Task: estimate the TM result for an atomically thin sheet of Ga2Mg2S2Se3 (space group P-3m1, #164) (layer count 1).
Answer: ionization energy 5.0 eV

Q: What does r²SCAN give for a (010)-oriented film of Ni2SbSn (~10 Å thick, indexed on the ordered crystal's axes, outermost Sn replaced by Au)?
A: The density of states within about 0.2 eV of the Fermi level is 0.587 states/eV per atom.

Q: What does HSEsol give for Ca3Ga2Pt4 (space group C2/m, #12) (remark: doubtful)?
A: The density of states within about 0.2 eV of the Fermi level is 0.372 states/eV per atom.

Q: What does HSE06 give for ordered Hf2CSi0.5Ge0.5(11-20) surface (space group P-6m2, #187) (thickness t = 8.1 Å)?
A: The theoretical band gap is 0.0 eV.